monoclinic hafnium oxide, Ta$_\text{Hf}$ defect, charge -1, spin 1, about C1 symmetry, nucleus: O with 3 Hf at 2.12 to 2.21 Å and 1 Ta at 2.24 Å, 2.24 Å from the atom with the most spin | DD-PBE0 on HSE06 geometries | isotropic ¹⁷O hyperfine coupling a 1.91 MHz | axial ¹⁷O hyperfine coupling b (A∥ = a + 2b) 1.17 MHz | quadrupole coupling eQVzz/h of ¹⁷O -1.22 MHz | net spin on the atom (in its Voronoi cell) 0.054 electrons
alpha-quartz SiO2 (space group P3221), interstitial O next to interstitial O, charge -1, spin 1/2, about C1 symmetry, nucleus: O with 1 O at 1.31 Å and 1 Si at 1.97 Å, part of the defect, 1.31 Å from the atom with the most spin | r²SCAN on HSE06 geometries (remark: in a test radical the isotropic part was over 25% off the all-electron value) | isotropic ¹⁷O hyperfine coupling a -59.3 MHz | axial ¹⁷O hyperfine coupling b (A∥ = a + 2b) -78.1 MHz